Simulation summary

amorphous InGaZnO₄ (a-InGaZnO₄), Ga atom (bonded to 5 O; 3.66 Å from the defect) at interstitial H (charge +1; as a hydroxyl; nearest metals Ga at 2.3 Å, Zn at 2.6 Å, In at 2.8 Å, In at 2.9 Å and In at 3.0 Å)
functional: LAK on r2SCAN geometries
remark: such values missed their lab check; a learned potential made the glass; includes a lasting rearrangement of the glass
quadrupole interaction constant C_Q of the ⁷¹Ga nucleus: 5.8 MHz